We ran HSE06-D3(BJ) on r2SCAN+rVV10 geometries on one O2 molecule on free-standing monolayer 1H-MoS2 with a hole of one ring (three Mo and three S columns) (dissociated and chemisorbed) (remark: one such state, which may not be the lowest) and found that its total magnetic moment is 2 μB, its size of the largest atomic magnetic moment antiparallel to the main moment, integrated over its PAW sphere is 0.13 μB, its maximum local moment magnitude, PAW-sphere integrated is 0.81 μB and its calculated E_LUMO − E_HOMO at Γ (72 sheet atoms per periodic cell) is 0.77 eV.
When an O atom (bonded to 1 In, 2 Ga and 1 Zn; 3.72 Å from the defect) at interstitial H (charge +1; as a hydroxyl; nearest metals Zn at 2.4 Å, Zn at 2.5 Å, Zn at 2.5 Å, In at 2.6 Å and In at 2.7 Å) in amorphous indium gallium zinc oxide with an atomic ratio of In:Ga:Zn = 5:1:3 is calculated with LAK on r2SCAN geometries (remark: such values missed their lab check; a learned potential made the glass; the structure isn't a minimum in HSE06; includes a lasting rearrangement of the glass; the sign means little, as η is near 1), the electric quadrupole coupling constant C_Q of the O-17 nucleus is -1.04 MHz.
We ran rev-vdW-DF2 on the elementary step cyclo[CCCH2CHCHCHCHCH2]* → cyclo[CCCH2CHCHCHCHCH]* + H* on the Al/Cu-terminated θ-CuAl2(101) surface and found that its C-H separation at the saddle point for the dissociating bond is 1.58 angstrom, its absolute value of the transition-state imaginary frequency, frozen slab is 947 cm^-1, its total net Bader charge of the adsorbed species in the TS geometry is -2.27 e and its ΔE_ZPE‡ for the forward reaction is -0.21 eV.
When gaseous AuMe2 (name: dimethylgold) is calculated with G0W0@ωB97X-D3(BJ)//ωB97X-D3(BJ) (remark: not checked against measurements), the binding energy of occupied level 1, counted from the highest, with levels of like energy grouped is 8.3 eV, the binding energy of occupied level 2, counted from the highest, with levels of like energy grouped is 9.5 eV, the binding energy of occupied level 3, counted from the highest, with levels of like energy grouped is 9.8 eV, the binding energy of occupied level 4, counted from the highest, with levels of like energy grouped is 10.9 eV, the binding energy of occupied level 5, counted from the highest, with levels of like energy grouped is 11.1 eV and the binding energy of occupied level 6, counted from the highest, with levels of like energy grouped is 11.3 eV.
We ran LAK on r2SCAN geometries on a Ga atom (bonded to 4 O at 1.79 to 1.92 Å) in amorphous Ga2O3 (a-Ga2O3) (pristine, quenched model 7) (remark: such values missed their lab check; a learned potential made the glass) and found that its ⁷¹Ga NMR quadrupolar coupling parameter C_Q is -19.1 MHz.
When the reaction B-N + H2S → B-SH + H-N of one molecule with one B-N bond in trigonally bonded (sp²) a-BN (one typical bond, r = 1.42 Å, θ(B–N–B) = 102°/115° to it, nearest neighbors of attacked B: 3 N, of leaving N: 3 B) is calculated with transition-state theory on r2SCAN+rVV10 (remark: not checked against measurements; the glass is a bond-switching model; may be several orders of magnitude too high; the attacked bond doesn't fully break; no tunnelling or back reaction), the base-10 logarithm of the unimolecular rate constant in s⁻¹ for reaction of the pre-reactive complex at 25 °C is -16.5 and the log10 per-bond rate (s⁻¹, equilibrated with 1 bar of gas, 25 °C) is -26.6.
We ran transition-state theory on r2SCAN+rVV10 on the reaction B-O + HBr → B-Br + H-O of one molecule with one B-O bond in BPSG dielectric containing three boron and two phosphorus atoms per 14 silicon atoms (represented by Si28B6P4O75) (for cleavage of one typical 1.36 Å bond between the B under attack (bound to 3 O) and the departing O (bound to 1 B and 1 Si, bond angle 137°)) (remark: not checked against measurements; the glass is a bond-switching model; the attacked bond doesn't fully break; no tunnelling or back reaction) and found that its decadic logarithm of the kinetic prefactor in s⁻¹ with the zero-point vibrational term at 900 °C is 13.1.
We ran r2SCAN ΔSCF on the (C_O–Li_i) defect complex in monoclinic hafnium oxide [P21/c] (charge -1, on the O site with 4 Hf at 2.14 to 2.25 Å, atom: C with 1 Li at 2.13 Å, 4 Hf at 2.13 to 2.18 Å and 3 O at 2.67 to 2.73 Å, part of the defect) (remark: such values missed their lab check) and found that its C 1s core-level binding energy shift relative to interstitial C in charge state +4 is -12.01 eV, its C 1s initial-state CLS vs. C_i (q = +4) is -10.51 eV and its final-state screening term in ΔE_B(C 1s) relative to C_i(q = +4) is -1.50 eV.
We ran RPBE + defect scattering theory on an added Si atom in nickel monosilicide [Pnma] (Ni-site kick-out, with the displaced Ni kept in the cell) (remark: not checked against measurements; less reliable, as a host atom has left its site) and found that its Δρ_0,avg/c in the dilute limit is 28.7 μΩ cm per at.%.
We ran r2SCAN with half a core hole on an O atom (neighbours Zn at 1.97 Å (which has 4 O), Zn at 1.97 Å (5 O), In at 2.16 Å (5 O), In at 2.21 Å (5 O); 3.61 Å from the defect) at an O vacancy (charge +2; the missing O was bonded to 2 In and 2 Zn; nearest metals Zn at 2.1 Å, Zn at 2.3 Å, In at 2.4 Å, In at 2.4 Å and Zn at 2.8 Å) in indium zinc oxide (amorphous, 1 In per 2 Zn) (1 eV broadening, energies calibrated against the measured ZnO peak) (remark: such values missed their lab check; a learned potential made the glass; includes a lasting rearrangement of the glass) and found that its X-ray absorption onset E_onset at the O K edge (0.25 Mb criterion) is 531.56 eV, its center of gravity of the O K-edge absorption from 528 to 548 eV is 538.57 eV, its energy of the 1st of 2 peaks in the oxygen K-edge X-ray absorption spectrum is 536.3 eV and its hν at the 2nd of 2 O K-edge absorption maxima is 538.0 eV.
When the aqueous species Ge(C7H4O3)(OH)3⁻ (trigonal bipyramidal, singlet, ligand bound by 1 carboxyl O and 1 phenolic O; ligand, in any protonation state: salicylate) is calculated with ωB97M-V/SMD//B3LYP-D4 with no outer waters, the HOMO eigenvalue is -8.638 eV, the E_LUMO (possibly a diffuse state) is 0.735 eV, the ΔE_solv (continuum model) is -260.5 kJ/mol and the dipole moment about the center of mass is 10.51 D.
When a ferroelectric o-phase (Pca21) Hf0.5Zr0.5O2 (001) layer between two grounded O-terminated RuO2 (100) contacts (8 cation planes thick, ordered alloy, rutile RuO2 strained to fit the film, abrupt single-domain model, polarization counted from cubic fluorite, with 1 O removed for each outermost cation at its top interface, polarized toward the top interface, at the interface that the polarization points away from) is calculated with r2SCAN+rVV10 (remark: not checked against measurements; an electrode reconstructed; the film reconstructed here), the interfacial Zr–O contact density (Zr in the film, O in the electrode) is 5.0 per nm², the shortest Zr(film)–O(electrode) distance is 2.15 angstrom, the average Zr–O contact length (Zr in the film, O in the electrode) is 2.32 angstrom, the interfacial Zr–Ru contact density (Zr in the film, Ru in the electrode) is 7.6 per nm², the shortest Zr(film)–Ru(electrode) distance is 2.94 angstrom and the average Zr–Ru contact length (Zr in the film, Ru in the electrode) is 3.36 angstrom.
We ran rev-vdW-DF2 on SiH2Cl2 on CoSi(100) (Co/Si termination) precovered by N,N′-dimethylacetamidinate at 3.2 per nm² (1.56 nm² cell, Me-amd: N,N'-dimethylacetamidinate) (remark: this method missed its lab check on clean surfaces; it may split as it lands; the layer has a lower arrangement that the search missed) and found that its energy of adsorption (negative = exothermic) is -0.44 eV.
We ran RPBE//rev-vdW-DF2 on the reaction Ni(CH2CHCH2)(Cp)* → Ni(CH2CHCH)(Cp)* + H* on Si-terminated NiSi2(111) precovered with 5.2 I per nm² (A = 1.15 nm²) (remark: the barrier may be too high, as the path starts above the reactants' lowest state; the barrier may be too low, as DFT didn't follow the whole path; the reactant is unbound in this method, so this means little) and found that its activation barrier relative to the adsorbed reactant is 1.49 eV.
When an O atom (bonded to 1 In and 3 Zn at 1.93 to 2.10 Å) in indium zinc oxide (amorphous, 1 In per 5 Zn) (pristine, quenched model 6) is calculated with r2SCAN with semicore states (remark: such values missed their lab check; a learned potential made the glass), the electric quadrupole coupling constant C_Q of the O-17 nucleus is 2.51 MHz.
When substitutional N at the O site in a-InGaZnO with In:Ga:Zn = 1:4:1 (in place of an O atom that had three Ga nearest neighbors at 1.85, 1.91 and 2.01 Å) is calculated with DD-PBE0 (remark: a learned potential made the glass; not checked against measurements, and a related check on crystals missed; one site in one model; includes a lasting rearrangement of the glass), the ΔE_rxn of O vacancy filling (½N2 reference, charge 0 → -1, E_F = E_C, negative when favored) is -1.09 eV and the ΔE_rxn of O vacancy filling (½N2 reference, charge +2 → -1, E_F = E_C, negative when favored) is -2.01 eV.
When N on O's site near the interface of amorphous SiO2 on amorphous InGaZnO4 (1.3 Å into the amorphous InGaZnO4 from interface 1, at a site bonded to 1 Ga + 2 In) is calculated with HSE (remark: one site in one model; one charge is only metastable; the glass itself may hold the carrier; includes a wider rearrangement of the stack; not converged with the cell's size; an unsure charge correction; this method missed its lab check; includes rebonding), the ΔQ = (Σ m_i ΔR_i²)^½ between charge states +4 and +3 is 34.8 amu^½ Å.
When a Ga atom (bonded to 5 O; 3.94 Å from the defect) at an O vacancy with one H 3.2 Å away (charge -1; as H on metal; the missing O was bonded to 1 In and 2 Ga; the metals nearest to the vacant site are In at 1.7 Å, Ga at 1.7 Å, Ga at 2.2 Å, Ga at 2.6 Å and Ga at 3.5 Å) in indium gallium oxide (amorphous, 1 In per 1 Ga) is calculated with r²SCAN (remark: such values missed their lab check; a learned potential made the glass; metals trap two of the electrons, and in HSE06 such forms are almost never as stable as charge +1; includes a lasting rearrangement of the glass), the ⁷¹Ga NMR quadrupolar coupling parameter C_Q is 5.9 MHz and the quadrupolar asymmetry parameter η_Q is 0.74.
We ran r2SCAN+rVV10 on α-quartz SiO2(0001) slab with 9.7 F per nm² and 0.7 adsorbed HF per nm² (cell area 1.44 nm²) (remark: a rebuilt layer, which a real surface needn't reach; from a provisional projection) and found that its mean ICOHP for F-Si pairs where the added F binds to 1 Si is -9.14 eV and its mean F-Si bond order (ICOBI) for added F bonded to 1 Si is 0.67.
When thermal ALD of Cu on Cu(111) from Cu(hfac)(cod), then NH3 (doses: 10 Pa for 2 s then 100 Pa for 10 s, with 5 s purges, cod: 1,5-cyclooctadiene, hfac: hexafluoroacetylacetonate) is calculated with a mean-field microkinetic model on r2SCAN+rVV10//rev-vdW-DF2 (worse than guessing on published processes) (remark: this model missed its lab check; the precursor already loosens a ligand as it lands; the model has no sink for the precursor's carbon, so any that stays limits growth; saturation is unsure, as dense layers rebuild the surface; unlimited, CVD-like growth from an endless supply of gas, with solid C favoured; not yet steady), the net areal density of Cu atoms added per cycle at 100 °C is 0.87 atoms/nm².
We ran r2SCAN+rVV10 on the reaction B2H6 → H* + B2H5* (dissociative adsorption) on unpassivated Al(111) surface (surface supercell of 1.10 nm²) (remark: not checked against measurements) and found that its adsorption energy before reaction, E(adsorbed) − E(separated) is -0.20 eV and its reaction energy from separated reactants to product is 0.59 eV.
We ran rev-vdW-DF2 on Al(CH3)2Cl* → Al(CH3)2* + Cl* on the Al-terminated Al3Ti(110) surface with 3.6 CH3CH(CH3)O/nm² preadsorbed (A = 1.4 nm²) (remark: this method missed its lab check on clean surfaces' barriers; the saddle has no imaginary mode on a rigid slab; the layer rearranges into a higher form than its reference, and a lower one may exist; any barrier to entering the layer is left out) and found that its saddle-point energy with respect to the gaseous reactant is -0.44 eV.
When B at a vacancy trap on the O sublattice of iridium oxide [P42/mnm] (3 O neighboring B, with off-lattice displacement of host Ir) is calculated with r²SCAN, the ħω_min of the three B normal modes (frozen host) is 55 meV, the B vibrational energy ħω (middle of three modes, frozen host lattice) is 98 meV and the energy of the highest of the three local vibrational modes of B in a frozen host lattice is 112 meV.
We ran r2SCAN on r2SCAN+rVV10 geometries on a surface O atom (bonded to 2 Ti, and to Zr of the adsorbate; 1.3 Å below the adsorbate-free surface's top heavy atom; one of 2 alike) beside the adsorbed product of the step O-H* + Zr(NMe2)4 → O-Zr(NMe2)3* + HNMe2 on hydroxylated (001) surface of anatase TiO2 with 4.7 terminal OH groups per nm² (areal coverage of 0.78 per square nanometer) (remark: the real surface's full reconstruction is left out; the product may have lower forms) and found that its ground-state Bader charge of O is -1.17 e, its Bader charge of O with the core hole (hole charge included) is -0.76 e and its CLS_max − CLS_min for O 1s over like atoms (initial state) is 0.21 eV.